Calculated properties

At the DFT-PBEsol level, NaGeNO (Pca21) (+4.5% shear strain between [001] and [010]) shows an effective mass of electrons of 0.33 m₀.

At the DFT-PBE level, a sheet of Sc2Te3 shows an effective mass of electrons of 0.51 m₀.

According to rev-vdW-DF2, Lu4Ti3O12 (lutetium titanium oxide) (R-3) (at 16 GPa) has an effective mass of electrons of 1.30 m₀.

At the DFT-PBEsol level, SbNbTe5 (Pm) (remark: doubtful) shows an effective mass of electrons of 4.51 m₀.

At the DFT (r2SCAN) level, SrAl2TiO6 (strontium aluminum titanium oxide) (R32) (at 5 GPa) (remark: doubtful) shows an effective mass of electrons of 1.88 m₀.

According to DFT (LDA), Si2GeO6 (C222) (at 20 GPa) has an effective mass of electrons of 0.53 m₀.

At the DFT (r2SCAN) level, GeCO4 (C2) (on the lattice of SiCO4) shows an effective mass of electrons of 0.65 m₀.

According to WC, SnWS5 (tin tungsten sulfide) (C2) (+4.5% shear strain between [010] and [100]) (remark: doubtful: the cells may differ in a second way, such as a distortion that only some of them made, so their differences needn't come from the stated change) has an effective mass of electrons of 0.65 m₀.

At the DFT-PBE level, Ag5PS4Cl2 (Amm2) shows an effective mass of electrons of 0.23 m₀.

At the DFT-PBEsol level, Sc3GaN4 (R-3m) (+2.25% uniaxial strain along [11-20], other dimensions held) (remark: doubtful: the gap is so narrow that the bands may be inverted) shows an effective mass of electrons of 0.35 m₀.

According to DFT (r2SCAN), SrAgSCl (P4/nmm) has an effective mass of electrons of 0.32 m₀.

According to PBE+D3(BJ), WMoS3Se (Cm) (remark: doubtful) has an effective mass of electrons of 0.57 m₀.

According to DFT (r2SCAN), MgFBr (P63/mmc) (+1.2% uniaxial strain along [1-100]) has an effective mass of electrons of 0.39 m₀.

According to DFT (LDA), ZrGeSi2O8 (P2/m) (+2% biaxial strain in the (100) plane, other dimensions held) has an effective mass of electrons of 0.53 m₀.

At the rev-vdW-DF2 level, h-BN (P63/mmc) (+3% biaxial strain in the (0001) plane) shows an effective mass of electrons of 0.52 m₀.

According to PBEsol+U, PX-phase PbTiO3 has an effective mass of electrons of 2.32 m₀.